{"compound": "MgRuRhSb", "space_group": "F-43m", "method": "DFT (r2SCAN)", "single-crystal elastic constant C11 [GPa]": 269, "single-crystal elastic constant C12 [GPa]": 129, "single-crystal elastic constant C44 [GPa]": 96.3}